Simulation summary

BLYP run on Co5FeMnPt (Pmmm, No. 47) finished: density of states within about 0.2 eV of the Fermi energy = 1.475 states/eV per atom, degree of spin polarisation around EF = -7.24 %, largest on-site spin moment = 2.522 μB